[WC] tetragonal Ti₅In₂Sb (I4/mmm), (100) face, thickness t = 10.4 Å: work function = 3.75 eV
[r2SCAN+D3(BJ)] monoclinic HfZr₂S₂Te₄ (Cm): computed band gap = 0.00 eV
[HSE] tetragonal LiAlSe₂ (I4̄2d), (110) face, thickness t = 6.2 Å: electron affinity = 3.25 eV
[AM05+SOC] tetragonal HfMoSb (I4/mmm) (remark: doubtful: it includes the strain energy of another functional's geometry): energy of formation = -0.32 eV/atom